crystal & symmetry & functional & result \\
\hline
InMgNi2 & P63/mmc, no. 194 & DFT (r2SCAN) & Ni 3d contribution to N(E_F) in states per eV per Ni atom 0.70; In 5s contribution to N(E_F) in states per eV per In atom 0.074; In 5p contribution to N(E_F) in states per eV per In atom 0.60 \\
IrRuZn & I4mm, no. 107 & DFT (r2SCAN) & Ru 4d contribution to N(E_F) in states per eV per Ru atom 1.14; Ir 5d contribution to N(E_F) in states per eV per Ir atom 0.68; Zn 3d contribution to N(E_F) in states per eV per Zn atom 0.026 \\
Al2CuZr4 & I4mm, no. 107 & DFT (r2SCAN) & Zr 4d contribution to N(E_F) in states per eV per Zr atom 0.89; Cu 3d contribution to N(E_F) in states per eV per Cu atom 0.10; Al 3p contribution to N(E_F) in states per eV per Al atom 0.23 \\
Ca4Pd4Si3 & C2/c & DFT (r2SCAN) & Ca 3d contribution to N(E_F) in states per eV per Ca atom 0.25; Pd 4d contribution to N(E_F) in states per eV per Pd atom 0.19; Si 3p contribution to N(E_F) in states per eV per Si atom 0.50 \\